Calculated properties

ScTi5N4 (space group Fddd), (130) surface by PBEsol → surface energy 1.80 J/m²